First-principles data

* interstitial H atom in the vicinity of the a-HfO2/a-SiO2 interface, site in a-SiO2 at 0.8 Å from interface no. 1, bound to 1 O in the +1 state and to 1 Hf in the -1 state: HSE (remark: one site in one model; the H stays a proton, with its electrons on the stack's own atoms; this method missed its lab check) A_iso(177Hf) of the atom with the highest spin population, q = 0 244.4 MHz
* O vacancy near the interface of a HfO2 and SiO2 bilayer on Si(110), HfO2 outermost, 0.9 Å deep in amorphous HfO2 from its first interface with SiO2, interface 2, site bonded to 3 Hf: HSE (remark: one site in one model; this method missed its lab check) A_iso(177Hf) of the atom with the highest spin population, q = +1 228.1 MHz